Computed values

DFT (r2SCAN) predicts that a hafnium–nitrogen defect pair (Hf<sub>Al</sub>–N<sub>O</sub>) in α-alumina (R-3c, rhombohedral) (charge 0, C1 symmetry, local vibrational mode: the only one) (remark: its lab check passed, but had no case like this; the structure may be metastable in r2SCAN; may lie within the host's longitudinal optical band) has an isotope shift of the harmonic wavenumber (¹⁵N in place of ¹⁴N at the defect's N) of -18.9 cm-1. PBE0-D3(BJ) predicts that the gas-phase reaction ScCl3(PMe3) → ScCl3 + PMe3 has a Sc-P distance to the leaving ligand in the reactant of 2.647 Å, a total Wiberg-Mayer bond order to the leaving ligand of 0.54, a relaxed force constant of the bond that breaks of 92 N/m, a Bader charge on the leaving ligand in the reactant of 0.17 e and an electronic dissociation energy to unrelaxed fragments of 181 kJ/mol. RPBE//r2SCAN+rVV10 predicts that the reaction MoO2Cl2 → MoOCl2* + O* (dissociative adsorption) on bare Mo(110) (1.12 nm² cell) (remark: r2SCAN+rVV10 missed its lab check on barriers; a lower path may exist; other bonds change too) has an activation barrier (from the start of the path) of 0.08 eV, a transition-state energy (relative to the separated reactants) of -2.55 eV and a reverse barrier of 0.38 eV. rev-vdW-DF2 gives Cl in place of one Ni atom in the top plane of the ferromagnetic Ni(111) surface (Cl relaxes off the site) (remark: this method missed its lab check on pure metals; metastable, as the impurity lies lower away from the site) a substitution energy (Cl taken from gaseous HCl minus ½ H2, Ni returned to ferromagnetic solid Ni) of -0.41 eV and a segregation energy (from the like site 4.0 Å deep, negative if this site is favored) of -3.31 eV. RPBE//r2SCAN+rVV10 predicts that the etch step (*O)Si(CH3)3 + HF(g) → *OH + SiF(CH3)3(g) (HF breaking the last Si-O back bond) on single-silanol-terminated (101) surface of α-cristobalite SiO<sub>2</sub> with a hydroxyl density of 4.9 nm⁻² (1.63 nm² cell) (remark: r2SCAN+rVV10 missed its lab check on barriers; a lower path may exist) has an activation barrier (from the adsorbed state) of 1.42 eV, a transition-state energy (relative to the separated reactants) of 1.14 eV and a reverse barrier (from the adsorbed products) of 1.60 eV. rev-vdW-DF2 gives zinc-blende copper(I) bromide a highest phonon frequency, without LO-TO splitting of 167 cm-1, a zero-point energy of 0.019 eV/atom and a vibrational entropy at 298 K per mole of formula units of 94.1 J/(mol K). TASK on r2SCAN geometries predicts that Al-doped Si<sub>3</sub>Ge (P-4m2, 1.5×10²¹ cm⁻³, 4.17% of Si sites substituted) (ordered alloy, periodic array of neutral dopants, site beside 2 Si and 2 Ge, at the undoped r2SCAN lattice, site symmetry mm2, no spin-orbit coupling) (remark: the same calculation in HSE06 missed its lab check; another form is close in energy, and other methods may prefer it) has an optical effective mass of the holes of 0.351 m_e and a unscreened plasma energy of 2.43 eV. LAK on r2SCAN geometries predicts that an O atom (bonded to 2 In and 1 Zn; to 2 In and 2 Zn without the defect; 3.03 Å from the defect) at interstitial H (charge -1; as a hydroxyl; nearest metals In at 2.5 Å, In at 2.6 Å, In at 2.8 Å, Zn at 2.8 Å and Ga at 3.0 Å) in amorphous phase of In-Ga-Zn-O with 1:1:2 cation stoichiometry (remark: such values missed their lab check; a learned potential made the glass; metals trap two of the electrons, and in HSE06 such forms are almost never as stable as charge +1; includes a lasting rearrangement of the glass; the sign means little, as η is near 1) has a quadrupole coupling C_Q of ¹⁷O of -1.87 MHz. RPBE//rev-vdW-DF2 gives MgNi2-type NbZn<sub>2</sub> (remark: not checked against measurements) a harmonic free energy of formation at 200 °C of -0.092 eV/atom, a harmonic free energy of formation at 300 °C of -0.083 eV/atom and a harmonic free energy of formation at 400 °C of -0.074 eV/atom. r2SCAN+rVV10//rev-vdW-DF2 predicts that acac adsorbed on Ru/Si-terminated CsCl-type RuSi(110) (acac: acetylacetonate) (remark: the same calculation in rev-vdW-DF2 missed its lab check) has a formation energy (against CH4(g), H2O(g) and H2(g)) of 5.16 eV. PBE0-D3(BJ)//ωB97X-D3(BJ) predicts that the reactant complex of the gas-phase ligand exchange GaF3 + SiH2Cl2 → GaClF2 + SiH2ClF (singlet) (remark: not checked against measurements) has an enthalpy at 298 K relative to the separated reactants of -54.1 kJ/mol. CCSD(T)//ωB97X-D3(BJ) gives gaseous H2CS (name: thioformaldehyde) a vertical ionization energy of 9.36 eV and an adiabatic ionization energy of 9.33 eV. r2SCAN+rVV10 gives a free-standing Hf<sub>0.5</sub>Zr<sub>0.5</sub>O<sub>2</sub> slab (parent phase: tetragonal P42/nmc, orientation: (112), cation layers: 12) (indexed on a 3.6 × 3.6 × 5.2 Å cell, Hf and Zr in alternate planes, bare) (remark: not checked against measurements; it may have no barrier to the lower form; only metastable) a surface energy (mean of both faces) of 1.94 J/m2, an energy relative to the bulk monoclinic (P21/c) phase of 464.2 meV per cation, an energy above the lowest structure found for this film of 48 meV per cation and a magnitude of the difference between its faces' vacuum levels of 0.00 eV. DD-PBE0 predicts that O_i in low-density a-InGaZnO<sub>4</sub> (ρ = 5.53 g/cm³) (at a site where it rests at charge 0 as a peroxide ion, with O bonded to Zn at 1.96 Å, In at 2.13 Å, and O bonded to In at 2.18 Å, In at 2.24 Å, In at 2.33 Å) (remark: a learned potential made the glass; not checked against measurements, and a related check on crystals missed; a single hole may be bound too weakly; one site in one model; includes a lasting rearrangement of the glass) has an effective correlation energy U of -1.64 eV. DFT (r2SCAN) predicts that an O atom (bonded to 1 In, 1 Ga and 2 Zn; 3.01 Å from the defect) at an O vacancy holding two H (charge 0; as two H on metals; the missing O was bonded to 2 In and 1 Ga; nearest metals Ga at 1.8 Å, In at 2.1 Å, In at 2.4 Å, Ga at 3.4 Å and Zn at 3.5 Å) in amorphous phase of In-Ga-Zn-O with 3:1:2 cation stoichiometry (remark: not checked against measurements; a learned potential made the glass; with the core hole its sign may differ) has an initial-state O 1s binding-energy shift (relative to its element's mean in the defect-free film) of 1.16 eV and an initial-state O 1s binding-energy shift (relative to the same atom without the defect) of 0.21 eV. transition-state theory on rev-vdW-DF2//r2SCAN+rVV10 predicts that the reaction HfCp(NMe2)3 → C11H22HfN3* + H* (by C-H scission; HfCp(NMe2)3 = (cyclopentadienyl)tris(dimethylamido)hafnium) at a full inhibitor layer of N,N-dimethylaniline (bound by PhNMe2 → C8H10N* + ½ H2; 2.0 per nm²) on bare W(110) (1.48 nm² cell, gas at 10 Pa) (remark: not checked against measurements; a product has no bond to the surface, and might desorb; assumes that the H is carried off; with estimated vibrations) has a log10 of the net rate per site in s⁻¹, ignoring competing reactions (150 °C) of -16.2, a log10 of the net rate per site in s⁻¹, ignoring competing reactions (250 °C) of -14.5 and a log10 of the net rate per site in s⁻¹, ignoring competing reactions (350 °C) of -13.3. hybrid DFT (HSE06) predicts that interstitial H in amorphous In-Ga oxide (In:Ga = 1:1) (Fermi level at the conduction band minimum, against ½H2) (remark: a learned potential made the glass; not checked against measurements) has a standard deviation over sites of the formation energy (charge +1) of 0.25 eV and a standard deviation over sites of the formation energy (charge -1, counting only the hydride at -1) of 0.23 eV. transition-state theory on RPBE//r2SCAN+rVV10 predicts that the ligand transfer F* + SiCl2(CH3)2 → Cl* + SiFCl(CH3)2, which hands Cl to a top Hf atom (originally bonded to 5 F and 1 O) on amorphous HfO2 with 6.7 F per nm² (1.19 nm² cell) (remark: r2SCAN+rVV10 missed its lab check on barriers; a higher saddle may lie on the way; one patch of a glass that a learned potential made; the barrier may be largely the molecule's release from another site; the surface is metastable, as it has a lower form) has a log10 of the rate of crossing the barrier in s⁻¹ (from the gas at 1 Torr, per free site, 150 °C) of -12.7, a log10 of the rate of crossing the barrier in s⁻¹ (from the gas at 1 Torr, per free site, 250 °C) of -10.3 and a log10 of the rate of crossing the barrier in s⁻¹ (from the gas at 1 Torr, per free site, 350 °C) of -8.6. HSE06-D3(BJ)//r2SCAN+rVV10 predicts that the reaction H* + H* → H2(g) (recombinative desorption) at an adatom and the nearest rest atom (N-H and Al-H) on H-covered AlN(0001)-2×2 with N adatoms (1.00 nm² cell) (remark: its k-points omit Γ, so the gap may be too wide) has a calculated gap of the thin slab with its surface states (before the step) of 5.09 eV, a highest occupied level of the slab (before the step, relative to vacuum) of -6.88 eV, a lowest unoccupied level of the slab (before the step, relative to vacuum) of -1.79 eV, a calculated gap of the thin slab with its surface states (at the transition state) of 3.43 eV, a calculated gap of the thin slab with its surface states (after the step, with any gaseous product gone) of 3.01 eV and a highest occupied level of the slab (after the step, with any gaseous product gone, relative to vacuum) of -5.48 eV. harmonic transition-state theory on RPBE//rev-vdW-DF2 predicts that the reaction TiCl* + H* → Ti* + HCl* on Al-terminated Al<sub>3</sub>Ti(110) (remark: a lower minimum lies just before the saddle) has a log10 of the forward rate constant in s⁻¹ (200 °C, per site at unit coverages) of -9.2, a log10 of the forward rate constant in s⁻¹ (300 °C, per site at unit coverages) of -5.2 and a log10 of the forward rate constant in s⁻¹ (400 °C, per site at unit coverages) of -2.4. harmonic transition-state theory on r2SCAN+rVV10//rev-vdW-DF2 gives dissociation of adsorbed SiFI<sub>2</sub> into SiFI* and I* on Si-terminated NiSi<sub>2</sub>(111) (remark: the same calculation in rev-vdW-DF2 missed its lab check on barriers) a log10 of the forward rate constant in s⁻¹ (200 °C) of 5.0, a log10 of the forward rate constant in s⁻¹ (300 °C) of 6.4, a log10 of the forward rate constant in s⁻¹ (400 °C) of 7.3 and a log10 of the backward rate constant in s⁻¹ (300 °C, per site at unit coverages) of 6.1. HSE06 + Boltzmann transport with a constant mean free path predicts that permingeatite (Cu<sub>3</sub>SbSe<sub>4</sub>) (r2SCAN structure) (remark: the same calculation in r2SCAN missed its lab check; its Fermi surface is small, so slight doping could change this greatly) has an apparent carrier density from the size of the mean Hall coefficient at 295 K of 0.124 ×10²² cm⁻³ and a Hall mobility at 295 K per nm of mean free path of 1.10 cm²/(V s). RPBE predicts that Ru self-diffusion along the (11-24)[1-100] symmetric tilt grain boundary in hcp Ru (remark: the same calculation in r2SCAN missed its lab check) has an activation energy including any defect formation (along [1-100]) of 2.94 eV, an activation energy including any defect formation (along [22-4-3]) of 2.53 eV and an activation energy in the easiest direction minus the bulk's of -2.38 eV. ωB97M-V//r2SCAN+rVV10 gives the reaction Zr* + 4 F* + Ga(NMe2)3(g) → Zr vacancy + ZrF3(NMe2)(g) + GaF(NMe2)2(g) at a top Zr atom (originally bonded to already come out onto the surface, 6.4 Å from its site, and has 6 F) on fluorinated monoclinic ZrO2(-111), with 18.0 F per nm² (in a rebuilt form of the surface, 1.33 nm² cell) (remark: r2SCAN+rVV10 missed its lab check on which materials etch; the surface has many rebuilt forms, and lower ones may exist; the surface is metastable, as it has a lower form) an overall reaction energy per atom removed of 2.98 eV. ωB97M-V/C-PCM//B3LYP-D4 gives the aqueous cleavage of the Si-O bond of Si(NHSiH3)2(OH)-OSiH3 (a cluster model of silicon oxynitride) by acid hydrolysis with H3O⁺ (3 further explicit waters, etchant at 1 mol/L, associative path) (remark: this method missed its lab check) a Gibbs energy barrier at 25 °C (largest rise from the reactants or any minimum reached first) of 64.9 kJ/mol and a log10 of the Eyring rate per bond in s⁻¹ (25 °C, 1 mol/L of etchant) of 1.4. ωB97M-V/C-PCM//B3LYP-D4 gives the aqueous cleavage of the Si-Si bond of SiF-Si across the dimer of a nine-atom cage cut from Si(100) and capped with H (a cluster model of silicon) by F⁻ (3 further explicit waters, etchant at 1 mol/L, associative path) (remark: this method missed its lab check; in ωB97M-V/SMD it lies below a neighboring minimum, so is no barrier from that side) a Gibbs energy of the first transition state relative to the separated reactants (Si-F forms, 25 °C) of 28.1 kJ/mol. LAK on r2SCAN geometries gives an O atom (bonded to 1 In and 3 Ga; 2.64 Å from the defect) at an O vacancy holding one H (charge -1; as H on metal; the missing O was bonded to 1 In and 3 Ga; nearest metals In at 2.0 Å, Ga at 2.1 Å, Ga at 2.2 Å, Ga at 2.4 Å and Ga at 3.2 Å) in amorphous InGaO_x (In/Ga = 1/2) (remark: such values missed their lab check; a learned potential made the glass; metals trap two of the electrons, and in HSE06 such forms are almost never as stable as charge +1) a quadrupole coupling C_Q of ¹⁷O of 3.83 MHz. DFT (r2SCAN) predicts that a Zn atom (neighbours O at 1.88, 1.95, 2.03 and 2.05 Å; nearest metal Zn at 2.79 Å; 4.51 Å from the defect) at an O vacancy (charge +1; the missing O was bonded to 3 Ga; nearest metals Ga at 1.7 Å, Ga at 1.7 Å, Zn at 3.1 Å, Ga at 3.3 Å and Zn at 3.3 Å) in amorphous phase of In-Ga-Zn-O with 1:3:2 cation stoichiometry (remark: a learned potential made the glass; this form is never the stable one in HSE06) has a net s spin on the atom (in its PAW sphere) of 0.002 electrons, a net p spin on the atom (in its PAW sphere) of 0.003 electrons and a net d spin on the atom (in its PAW sphere) of 0.003 electrons. spin-polarized r2SCAN+rVV10 on geometries relaxed without spin gives a metal-ferroelectric-metal stack of (001)-oriented Pca2_1 Hf<sub>0.5</sub>Zr<sub>0.5</sub>O<sub>2</sub> and Si-terminated MoSi<sub>2</sub>(001) at zero bias (8 cation planes thick, ordered alloy, tetragonal MoSi2 strained to fit the film, abrupt single-domain model, polarization counted from cubic fluorite) (remark: the same calculation in HSE06 missed its lab check) an electron barrier (interface that the polarization points away from) of 1.53 eV, an electron barrier (interface that the polarization points toward) of 2.23 eV, a hole barrier (interface that the polarization points away from) of 3.10 eV and a hole barrier (interface that the polarization points toward) of 2.40 eV. r2SCAN+rVV10 gives Mo on In's site in zinc-blende InP (F-43m) (remark: this charge state isn't settled) a Bader charge of the Mo atom (defect charge 0) of 0.97 e. PBEsol ΔSCF on r2SCAN geometries predicts that an added O atom (bonded to 1 Ta at 1.99 Å and 2 Hf at 2.03 to 2.17 Å; 2.2 Å into the amorphous HfO2 from the electrode's outer plane) at interstitial O (2.2 Å into the amorphous HfO2 from the electrode's outer plane) in a stack of TaN(001)–amorphous HfO<sub>2</sub>–TaN(001) junction with O added at an areal density of 4.8 nm⁻² (remark: atoms' shifts narrowly missed their lab check; one small model of the interface; the stack has a lower, rebuilt form; the oxide's binding energies are probably too high) has a core-level O 1s binding energy (from the Fermi level, calibrated to one measured line) of 530.53 eV. harmonic transition-state theory on optB88-vdW//rev-vdW-DF2 gives the reaction CH3CH(CH3)NC(CH3)(O)NCH(CH3)CH3* → iPr-amd* + O* on Cu(111) (iPr-amd: N,N'-diisopropylacetamidinate) (remark: the same calculation in rev-vdW-DF2 missed its lab check on barriers) a log10 of the forward rate constant in s⁻¹ (200 °C) of 12.5, a log10 of the forward rate constant in s⁻¹ (300 °C) of 12.6, a log10 of the forward rate constant in s⁻¹ (400 °C) of 12.6 and a log10 of the backward rate constant in s⁻¹ (300 °C, per site at unit coverages) of 0.1.